CdCuO₂ (P4/mmm, no. 123), on the lattice of CaCuO2 by LDA → mean distance to the nearest neighbour 2.031 Å, mean distance from the Cd site to its 8 nearest neighbours 2.446 Å